Calculated properties

When the (10-10) surface of wurtzite ZnO [P63mc] (8.5 Å film) is calculated with DFT (r2SCAN), the E_surf is 1.10 J/m2.